Within r2SCAN+rVV10, BaMg2As2 [I4/mmm] is found to have a cell volume per atom of 25.5 Å3/atom.

Within G0W0@r2SCAN, LiAs [P21/c] is found to have a minimum direct G0W0 band gap (r2SCAN starting point) of 1.43 eV and a G₀W₀/r²SCAN gap difference E_g(direct) − E_g(fundamental) of 0.23 eV.